Computed values

Task: estimate the r²SCAN with half a core hole result for an O atom (of a hydroxyl; neighbours Zn at 1.99 Å (which has 5 O), Ga at 2.01 Å (5 O), Zn at 2.25 Å (4 O); H at 0.989 Å; 0.99 Å from the defect) at interstitial H (charge +1; as a hydroxyl; nearest metals Ga at 2.5 Å, Zn at 2.5 Å, Zn at 2.7 Å, Ga at 2.7 Å and Ga at 2.8 Å) in amorphous InGaZnO$_{4}$ (remark: such values missed their lab check; a learned potential made the glass; includes a lasting rearrangement of the glass).
Answer: O K-edge absorption onset shift relative to the same atom without the defect 1.84 eV and O K-edge absorption centroid shift relative to the same atom without the defect 1.34 eV

Task: estimate the LAK with a full core hole on r²SCAN geometries result for an O atom (neighbours Zn at 1.95 Å (which has 4 O), Zn at 1.98 Å (4 O), Zn at 1.99 Å (3 O), Zn at 2.00 Å (4 O); 2.34 Å from the defect) at an O vacancy (charge 0; the missing O was bonded to 1 In and 3 Zn; nearest metals In at 1.5 Å, Zn at 1.8 Å, Zn at 1.9 Å, Zn at 2.6 Å and Zn at 3.0 Å) in amorphous In-Ga-Zn oxide (In:Ga:Zn = 5:1:6) (remark: such values missed their lab check; a learned potential made the glass).
Answer: O K-edge absorption onset shift relative to the same atom without the defect -0.05 eV and O K-edge absorption centroid shift relative to the same atom without the defect -0.41 eV

Q: What does r²SCAN with half a core hole give for an O atom (of a hydroxyl; neighbours In at 2.13 Å (which has 6 O), In at 2.18 Å (6 O), In at 2.25 Å (6 O); H at 0.975 Å; 0.98 Å from the defect) at interstitial H (charge +1; as a hydroxyl; nearest metals In at 2.4 Å, In at 2.5 Å, In at 2.6 Å, Ga at 3.1 Å and In at 3.1 Å) in amorphous In-Ga-Zn-O (In:Ga:Zn = 3:1:1) (remark: such values missed their lab check; a learned potential made the glass)?
A: The O K-edge absorption onset shift relative to the same atom without the defect is 2.67 eV and the O K-edge absorption centroid shift relative to the same atom without the defect is 1.53 eV.

Task: estimate the LAK with a full core hole on r²SCAN geometries result for an O atom (neighbours In at 2.04 Å (which has 6 O), In at 2.06 Å (5 O), In at 2.07 Å (3 O); 3.63 Å from the defect) at an O vacancy (charge 0; the missing O was bonded to 4 In; nearest metals In at 1.8 Å, In at 2.2 Å, In at 2.3 Å, In at 2.4 Å and Ga at 3.6 Å) in amorphous indium gallium oxide with an atomic In:Ga ratio of 3:1 (remark: such values missed their lab check; a learned potential made the glass).
Answer: O K-edge absorption onset shift relative to the same atom without the defect 0.42 eV and O K-edge absorption centroid shift relative to the same atom without the defect -0.04 eV

Q: What does r²SCAN with a full core hole give for a hydroxyl's O at interstitial H (charge +1) in amorphous In-Ga-Zn oxide (In:Ga:Zn = 4:2:3) (remark: such values missed their lab check; a learned potential made the glass; some sites aren't minima in HSE06; some sites include a lasting rearrangement of the glass)?
A: The O K-edge XAS onset shift vs. the same atom without the defect (mean of 16 sites) is 1.81 eV, the O K-edge absorption onset shift relative to the same atom without the defect, minimum over 16 sites is 0.93 eV, the defect-induced shift of the O K-edge XAS onset for the same atom (highest of 16 sites) is 2.33 eV, the variability (1 SD) of the O K-edge absorption threshold shift across 16 sites is 0.37 eV, the E$_{onset}$(defect) − E$_{onset}$(defect-free) for the O K edge of the same atom, averaged over the 3 sites bound to 2 In and 1 Zn is 1.56 eV and the E$_{onset}$(defect) − E$_{onset}$(defect-free) for the O K edge of the same atom, averaged over the 6 sites bound to 1 In and 2 Zn is 1.98 eV.

Task: estimate the r²SCAN with a full core hole result for an O atom (neighbours Ga at 1.92 Å (which has 4 O), Zn at 1.99 Å (4 O), Ga at 2.06 Å (3 O), In at 2.39 Å (6 O); 3.6 Å from the defect) at an O vacancy (charge 0; the missing O was bonded to 3 Ga; nearest metals Ga at 1.6 Å, Ga at 1.8 Å, Ga at 2.4 Å, Zn at 2.7 Å and Ga at 3.5 Å) in amorphous In-Ga-Zn-O (In:Ga:Zn = 1:2:1) (remark: such values missed their lab check; a learned potential made the glass).
Answer: O K-edge absorption onset shift relative to the same atom without the defect 0.25 eV and O K-edge absorption centroid shift relative to the same atom without the defect -0.22 eV

Q: What does r²SCAN with a full core hole give for an O atom (of a hydroxyl; neighbours Ga at 2.01 Å (which has 5 O), Ga at 2.07 Å (5 O); H at 0.974 Å; 0.97 Å from the defect) at interstitial H (charge +1; as a hydroxyl; nearest metals Ga at 2.5 Å, Ga at 2.6 Å, Ga at 2.6 Å, Ga at 3.2 Å and Ga at 3.3 Å) in amorphous Ga$_{2}$O$_{3}$ (remark: such values missed their lab check; a learned potential made the glass)?
A: The O K-edge absorption onset shift relative to the same atom without the defect is 1.40 eV and the O K-edge absorption centroid shift relative to the same atom without the defect is 0.60 eV.